First-principles data

the reaction Ti(NH2)(HI)I2* → Ti(NH2)I2* + HI* on N/Ti-terminated TiN(100) | rev-vdW-DF2 (remark: this method puts whole depositions too far uphill; a bond is so stretched that an adsorbate may be little more than its pieces) | reaction energy for separately adsorbed reactants and products 0.11 eV
reaction Rh(C2H4)2(Cp)* + O* → Rh(cyclo[CCHCHCHCH])(C2H4)2* + OH* on Rh(111) | RPBE//rev-vdW-DF2 (remark: this method puts whole depositions too far uphill) | reaction energy for separately adsorbed reactants and products -0.62 eV
N$_{2}$_ad → 2 N_ad on Ir(111) | r²SCAN+rVV10//rev-vdW-DF2 (remark: not checked against measurements) | reaction energy for separately adsorbed reactants and products -0.17 eV
amorphous Si$_{3}$N$_{4}$ with surface densities of 4.3 NH$_{2}$ and 4.3 NH per nm², reaction N-H* + BuCHCH2 → N-(BuCHCH2·H)* (BuCHCH2 = 1-hexene), 1.16 nm² surface unit cell | HSE06-D3(BJ)//r²SCAN+rVV10 (remark: not checked against measurements; its edge-sharing tetrahedra may be unusually reactive; one patch of a glass that a learned potential made; the slab has a lower form) | ΔE$_{rxn}$ (separated reactants → adsorbed products) -1.18 eV
the reaction Mo(CH3)I3* → MoI3* + CH3* on Mo(110) | r²SCAN+rVV10//rev-vdW-DF2 (remark: this method puts whole depositions too far uphill; a bond is so stretched that an adsorbate may be little more than its pieces) | reaction energy for separately adsorbed reactants and products -0.54 eV
a-SiO$_{2}$ with an OH site density of 4.1 sites/nm², reaction C6H15OSi* + H* → C6H16OSi at a full inhibitor layer of (tert-butyl)(dimethylamino)dimethylsilane (bound by SiMe2(tBu)(NMe2) + H* → SiC6H15* + C2H7N; 2.1 per nm²), 1.45 nm² surface unit cell | rev-vdW-DF2//r²SCAN+rVV10 (remark: r2SCAN+rVV10 missed its lab check on layers' densities and losses; one patch of a glass that a learned potential made; the slab has a lower form) | ΔE$_{rxn}$ to the separated products 2.22 eV
hydroxylated m-HfO$_{2}$($\bar{1}$11) with 2.3 terminal and 2.3 bridging OH groups per nm², reaction O-Hf(C5H5)(NMe2)2* + O3 → O-Hf(C5H5)(NMe2)(NMeCH2-OOOH)* (oxidant's insertion; following O-H* + HfCp(NMe2)3 → O-Hf(C5H5)(NMe2)2* + HNMe2; the grafted Hf is bonded to two O of the surface), surface cell area 1.31 nm² | HSE06-D3(BJ)//r²SCAN+rVV10 (remark: not checked against measurements) | reaction energy with the separated reactants as the zero of energy, to the product -2.19 eV | energy of the product at the best site found, relative to the separated reactants -2.50 eV
amorphous Al2O3 with 7.2 OH per nm², reaction [C2H5O]* + Ru(EtCp)2 → EtCp* + [C2H5O]Ru(EtCp) (Ru(EtCp)2 = bis(ethylcyclopentadienyl)ruthenium) at a full inhibitor layer of ethanol (bound by EtOH + OH* → C2H5O* + H2O; 5.4 per nm²), less one molecule per cell,, 1.11 nm² cell | rev-vdW-DF2//r²SCAN+rVV10 (remark: not checked against measurements; one patch of a glass that a learned potential made; the slab has a lower form) | overall energy change of reaction from isolated reactants to isolated products 3.59 eV
Cl-covered Si(001)-2×1, strained by −1.5% in its plane, reaction C (second layer) + Si (top layer) → C (top layer) + Si (second layer) (direct exchange between the top two layers; the two bonded atoms swap places directly, with no adatom or vacancy to help), 2.29 nm² cell | rev-vdW-DF2//r²SCAN+rVV10 (remark: not checked against measurements) | reaction energy ΔE 1.33 eV
hydrogenated amorphous silicon nitride (SiN:H) with 20% H (modelled as Si44N62H26), reaction Si-N + H2S → Si-SH + H-N of one molecule with one Si-N bond, lowest found in a search over such bonds | r²SCAN on r²SCAN+rVV10 geometries (remark: the same calculation in r2SCAN+rVV10 missed its lab check on reaction energies; the glass is a bond-switching model; includes a lasting rearrangement of the glass) | reaction energy ΔE referenced to the isolated molecule and the bare glass, negative if favorable -0.71 eV
LiF(100) facet, ligand transfer F* + Al(CH3)3 → CH3* + AlF(CH3)2, which hands CH3 to a top Li atom (originally bonded to 5 F), surface unit cell of 1.18 nm² | rev-vdW-DF2//r²SCAN+rVV10 (remark: not checked against measurements; the ligand ends on another atom) | ΔE$_{r}$ from isolated reactants to desorbed products 1.48 eV
CHCHCCCH* → CHCCCH* + CH* over the Si-terminated (011) facet of IrSi (b < a < c) | RPBE//rev-vdW-DF2 (remark: not checked against measurements) | reaction energy for separately adsorbed reactants and products 1.56 eV